Simulation summary

1. BaGeTeO6 [P-6c2]: HSE06, with r2SCAN's spin-orbit correction calculated photodiode band gap 5.00 eV
2. trigonal RaGe$_4$O$_9$ [P321, trigonal]: HSE06, with r2SCAN's spin-orbit correction calculated photodiode band gap 5.02 eV
3. orthorhombic Hg$_2$ZnS$_3$ [Imm2, orthorhombic]: HSE06, with r2SCAN's spin-orbit correction calculated photodiode band gap 1.13 eV
4. 18R-SnSe$_2$ [R$\bar{3}$m, rhombohedral]: HSE06, with r2SCAN's spin-orbit correction calculated photodiode band gap 1.22 eV
5. tetragonal BeZnSi$_2$P$_4$ [I$\bar{4}$, tetragonal]: HSE06, without spin-orbit coupling calculated photodiode band gap 1.97 eV
6. KAg3TeSe [P-1], wavelength: 780, thickness: 2000, diameter: 20, bias: 3, gap: HSE06, bands: semilocal, electron mobility: 600: HSE06, with r2SCAN's spin-orbit correction (remark: with an input set by hand) calculated photodiode band gap 0.75 eV
7. orthorhombic NaLiTe [Pnma, orthorhombic]: HSE06, with r2SCAN's spin-orbit correction calculated photodiode band gap 3.24 eV
8. Na2CdGe2S6 [Cc], wavelength: 355, thickness: 2000, diameter: 80, bias: 5, gap: HSE06, bands: semilocal, hole mobility: 2: HSE06, with r2SCAN's spin-orbit correction (remark: with an input set by hand) calculated photodiode band gap 3.45 eV
9. tetragonal Sr$_4$CaO$_5$ [I4/m, tetragonal], wavelength: 193, thickness: 2000, diameter: 50, bias: 3, gap: HSE06, bands: semilocal: HSE06, with r2SCAN's spin-orbit correction calculated photodiode band gap 4.87 eV
10. orthorhombic BaMgTe$_2$O$_7$ [Ama2, orthorhombic]: HSE06, with r2SCAN's spin-orbit correction calculated photodiode band gap 3.93 eV
11. monoclinic Cd$_2$Sn$_3$O$_8$ [C2/m, monoclinic]: HSE06, with r2SCAN's spin-orbit correction calculated photodiode band gap 2.91 eV
12. Ca2Pb3O8 [C2/m]: HSE06, with r2SCAN's spin-orbit correction calculated photodiode band gap 2.49 eV